PBE predicts that monoclinic LaZr3Si4 (Pm, monoclinic) has a formation energy of -0.77 eV per atom.

LDA gives monoclinic WIr3O8 (P2/m, monoclinic) a formation energy of -1.53 eV per atom.

PBEsol predicts that Al4PAs2Sb (P3m1) has a formation energy of -0.34 eV per atom.

PET-OMat-S (machine-learned potential) predicts that rhombohedral LaCeH6 (R-3m, rhombohedral) has a formation energy of -0.54 eV per atom.

r2SCAN gives Cu4SSe (Amm2) a formation energy of -0.14 eV per atom.

PBEsol predicts that cubic LaGa3 (Pm-3m, cubic) has a formation energy of -0.49 eV per atom.

PBE+D3(BJ) predicts that orthorhombic InGaNSb (Pmm2, orthorhombic) has a formation energy of 0.08 eV per atom.

LDA predicts that monoclinic ordered Ga2Se1.5Te1.5 (P2/m, monoclinic) has a formation energy of -0.29 eV per atom.

SevenNet-0 (machine-learned potential) gives rhombohedral LiHF2 (R-3m, rhombohedral) a formation energy of -2.30 eV per atom. Experimentally, it has a formation enthalpy of -945.3 kJ/mol (298 K).

MACE-MPA-0 (machine-learned potential) gives orthorhombic TlInZr2O6 (Amm2, orthorhombic) a formation energy of -2.39 eV per atom.

SCAN predicts that trigonal Ga3AlAs3Sb (P3m1, trigonal) has a formation energy of -0.31 eV per atom.

r2SCAN+rVV10 predicts that orthorhombic ordered SnS0.5Se0.5 (Pmc2_1, orthorhombic) (remark: doubtful: it includes the strain energy of another functional's geometry) has a formation energy of -0.52 eV per atom.

PET-OMat-S (machine-learned potential) predicts that orthorhombic GePN3 (Amm2, orthorhombic) has a formation energy of -0.17 eV per atom.

MACE-MPA-0 (machine-learned potential) gives trigonal VMoCSi (P3m1, trigonal) a formation energy of -0.21 eV per atom.

LDA gives rhombohedral Li2Cl3 (R-3c, rhombohedral) a formation energy of -1.47 eV per atom.

PBE predicts that YSc2InN4 (P2/m) has a formation energy of -1.33 eV per atom.

PBEsol predicts that tetragonal AlPO4 (I-4, tetragonal) (remark: doubtful: it includes the strain energy of another functional's geometry) has a formation energy of -2.73 eV per atom. Experiment gives AlPO4 (phase not stated) a formation enthalpy of -1733.8 kJ/mol (single crystal, 298 K).

PBEsol predicts that orthorhombic Cd2BeS2Se (Imm2, orthorhombic) has a formation energy of -0.70 eV per atom.

PET-OMat-S (machine-learned potential) gives cubic CsCd13 (Fm-3c, cubic) a formation energy of -0.06 eV per atom.

PET-OMat-S (machine-learned potential) gives cubic CrAu7 (Fm-3m, cubic) a formation energy of 0.02 eV per atom.

PBE+D3(BJ) gives tetragonal CaSn2ZnO4 (P4mm, tetragonal) a formation energy of -1.67 eV per atom.

PBEsol predicts that PtCdSi (F-43m) has a formation energy of -0.19 eV per atom.

r2SCAN+D3(BJ) predicts that trigonal NbPtSSe3 (P3m1, trigonal) has a formation energy of -0.74 eV per atom.

WC gives monoclinic HfMoO5 (C2/m, monoclinic) (Cm order with 86% unlike pairs) (remark: doubtful: it includes the strain energy of another functional's geometry) a formation energy of -2.66 eV per atom.

PBE gives monoclinic TiSi3O8 (C2, monoclinic) (remark: doubtful: it includes the strain energy of another functional's geometry) a formation energy of -2.77 eV per atom.

r2SCAN+rVV10 gives trigonal LaGd3S6 (P3m1, trigonal) (remark: doubtful: it includes the strain energy of another functional's geometry) a formation energy of -2.38 eV per atom.

PBEsol gives tetragonal TiZrGe2O8 (I-4m2, tetragonal) a formation energy of -2.47 eV per atom.

PBEsol predicts that tetragonal CuGaSn (I4mm, tetragonal) has a formation energy of 0.07 eV per atom.

PBE gives cubic CdZnIn4O8 (F-43m, cubic) a formation energy of -1.48 eV per atom.

PBEsol predicts that rhombohedral In3AlAs3Bi (R3m, rhombohedral) has a formation energy of -0.11 eV per atom.

r2SCAN predicts that a two-dimensional (2D) nanosheet of TaSnSe2S2 has a formation energy of -0.55 eV per atom.

PET-MAD-S 1.6 (machine-learned potential) predicts that hexagonal MoRu9 (P-6m2, hexagonal) has a formation energy of 0.02 eV per atom.